Calculated properties

We ran r²SCAN with HSE06 band edges on B$_{Al}$ in indium aluminum nitride (InAl$_7$N$_8$) [Cm] (chemically ordered alloy, 4b position with a first shell of 4 N at a mean radius of 1.89 Å, μ − μ$_{element}$ = -2.55 eV for B and -3.06 eV for Al) (remark: an unsure finite-size correction; not checked against measurements) and found that its formation energy with Fermi level at valence band top (charge +4) is 1.84 eV.
We ran r²SCAN with HSE06 band edges on interstitial Cl in bixbyite In2O3 [Ia-3] (in the growth that favours it most, with chemical potentials relative to the elements of -1.2 eV for Cl) (remark: a lower state may be missing; not checked against measurements) and found that its formation energy with Fermi level at valence band top (charge +2) is 2.73 eV, its formation energy with Fermi level at valence band top (charge +1) is 3.19 eV, its formation energy with Fermi level at valence band top (charge 0) is 4.93 eV, its formation energy with Fermi level at valence band top (charge -1) is 6.77 eV and its formation energy with Fermi level in mid gap is 4.50 eV.
We ran r²SCAN with HSE06 band edges + a polaron self-interaction correction on Hf on Ta's site in B-Ta2O5 [C2/c] (in the growth that favours it most, with chemical potentials relative to the elements of -9.21 eV for Hf and -8.07 eV for Ta) (remark: not checked against measurements) and found that its formation energy with Fermi level at valence band top (charge 0) is 2.13 eV.
When Si$_{i}$ in gallium phosphide (GaP) (μ$_i$ = μ$_i$(pure element) for every species) is calculated with HSE06 (remark: a lower state may be missing; the guest may have taken a host atom's site; not checked against measurements), the formation energy with Fermi level at valence band top (charge 0) is 4.88 eV, the formation energy with Fermi level at valence band top (charge -1) is 6.50 eV and the formation energy with Fermi level at valence band top (charge -2) is 8.27 eV.
When As$_{i}$ in ferroelectric NbLiO$_3$ [R3c] (growth conditions chosen to minimise the dopant's formation energy, As chemical potential 0 eV referenced to the element) is calculated with r²SCAN with HSE06 band edges (remark: a lower state may be missing; the guest may have taken a host atom's site; not checked against measurements), the formation energy with Fermi level at valence band top (charge +3) is -6.99 eV.
When Al on Si's site in GeSi3 [P-4m2] (an ordered alloy, on the 2g site with 2 Si + 2 Ge neighbours at a mean 2.38 Å, in the growth that favours it most, with chemical potentials relative to the elements of 0 eV for Al and 0 eV for Si) is calculated with r²SCAN with HSE06 band edges + a hydrogenic model with r²SCAN's band mass (remark: not checked against measurements), the formation energy with Fermi level at valence band top (charge 0) is 0.99 eV.
When W on In's site in In3AlAs4 [P-43m] (an ordered alloy, in the growth that favours it most, with chemical potentials relative to the elements of 0 eV for W and -0.54 eV for In) is calculated with r²SCAN+rVV10 with HSE06 band edges (remark: not checked against measurements), the formation energy with Fermi level at valence band top (charge +2) is 1.88 eV, the formation energy with Fermi level at valence band top (charge +1) is 1.91 eV and the formation energy with Fermi level in mid gap is 2.43 eV.
When Ti$_{i}$ in polar orthorhombic HfO$_2$ [Pca2$_1$] (growth conditions chosen to minimise the dopant's formation energy, Ti chemical potential -0.22 eV referenced to the element) is calculated with r²SCAN with HSE06 band edges (remark: a lower state may be missing; an unsure finite-size correction; not checked against measurements), the formation energy with Fermi level at valence band top (charge +4) is -9.81 eV.